1. FrKMnF5 (francium potassium manganese fluoride) [Pmmm]: HSE06 longest distance from Fr to its first shell of neighbours 3.352 Å